DFT results

Formula  Symmetry  Case  Theory  Remark  Result
triclinic TlTeH  P-1, triclinic  +1.6% biaxial strain in the (100) plane  HSE06  -  calculated smallest direct gap 0.751 eV
AuOCl  P-1  -  HSE06+D3(BJ)  -  calculated smallest direct gap 1.839 eV
KGaSiS4  I-4  -  PBEsol  -  volume 24.5 Å³ per atom
triclinic SrAl$_{2}$Ga$_{2}$S$_{7}$  P-1, triclinic  -  r²SCAN  doubtful  hole mass (harmonic mean over directions) 1.112 m_e
tetragonal CaMg$_{2}$Ag$_{2}$  I4/mmm, tetragonal  -1% biaxial strain in the (100) plane  PET-OMat-S (machine-learned potential)  without LO-TO splitting  highest zone-center phonon frequency 259 cm⁻¹
rhombohedral Li$_{2}$MgZnN$_{2}$  R3m, rhombohedral  +3% shear strain between [11-20] and [1-100]  PBEsol  -  energy relative to the unstrained cell 2.410 meV/atom; shear stress 2.611 GPa
Mg3ZnSe4  Amm2  +1% biaxial strain in the (010) plane  r²SCAN  -  static dielectric constant 7.3
Sr2Cd3O5  Cmmm  -  PET-OMat-S (machine-learned potential)  without LO-TO splitting  highest zone-center phonon frequency 548 cm⁻¹